Calculated properties

With PBEsol+DMFT, we obtain for ordered In2Ga0.5Al0.5Pd in P-6m2 a maximum long-time d-shell magnetic moment in the paramagnetic phase of 0.018 μB, a largest unscreened (instantaneous) d-shell local moment of 0.723 μB and a m*/m_band of 1.007.
With PBEsol+DMFT, we obtain for the Sc-Ta-Co compound Sc2TaCo in Imm2 a maximum long-time d-shell magnetic moment in the paramagnetic phase of 0.260 μB, a largest unscreened (instantaneous) d-shell local moment of 1.460 μB and a m*/m_band of 1.164.
Calculations on the Fe-Rh-Pt compound FeRh2Pt3 in P3m1 with PBEsol+DMFT yield a maximum long-time d-shell magnetic moment in the paramagnetic phase of 2.456 μB and a largest unscreened (instantaneous) d-shell local moment of 2.751 μB.
Calculations on RbMnSe2 in C2/c with PBEsol+DMFT yield a maximum long-time d-shell magnetic moment in the paramagnetic phase of 3.815 μB and a largest unscreened (instantaneous) d-shell local moment of 3.994 μB.
With PBEsol+DMFT, we obtain for the Mn-Ag compound MnAg2 in C2/m a maximum long-time d-shell magnetic moment in the paramagnetic phase of 3.791 μB and a largest unscreened (instantaneous) d-shell local moment of 3.872 μB.
With PBEsol+DMFT, we obtain for the Ni-Au-Sn compound Ni3AuSn2 in P63/mmc a maximum long-time d-shell magnetic moment in the paramagnetic phase of 0.071 μB, a largest unscreened (instantaneous) d-shell local moment of 0.981 μB and a m*/m_band of 1.337.
With PBEsol+DMFT, we obtain for HfPdFeGa in I-4m2 (+3.6% shear strain between [001] and [110]) a maximum long-time d-shell magnetic moment in the paramagnetic phase of 0.973 μB, a largest unscreened (instantaneous) d-shell local moment of 1.891 μB and a m*/m_band of 2.432.
With PBEsol+DMFT, we obtain for the Fe-Pd-Mn compound Fe2PdMn6 in C2/m ((001) in-plane biaxial strain of +1.6%) (remark: not the ground state) a maximum long-time d-shell magnetic moment in the paramagnetic phase of 1.938 μB, a largest unscreened (instantaneous) d-shell local moment of 2.730 μB and a m*/m_band of 2.794.
With PBEsol+DMFT, we obtain for MnFe3S4 in P-42m (on the lattice of MnFe3Se4) a maximum long-time d-shell magnetic moment in the paramagnetic phase of 1.920 μB, a largest unscreened (instantaneous) d-shell local moment of 2.472 μB and a m*/m_band of 3.243.
With PBEsol+DMFT, we obtain for Ti4TaCrGe4 (titanium tantalum chromium germanide) in P3m1 a maximum long-time d-shell magnetic moment in the paramagnetic phase of 2.082 μB and a largest unscreened (instantaneous) d-shell local moment of 2.774 μB.
With PBEsol+DMFT, we obtain for the Fe-Au-Ga compound FeAu2Ga in Fm-3m (remark: not the ground state) a maximum long-time d-shell magnetic moment in the paramagnetic phase of 2.618 μB and a largest unscreened (instantaneous) d-shell local moment of 2.761 μB.
Calculations on NbS in P-6m2 with PBEsol+DMFT yield a maximum long-time d-shell magnetic moment in the paramagnetic phase of 0.099 μB, a largest unscreened (instantaneous) d-shell local moment of 1.718 μB and a m*/m_band of 1.122.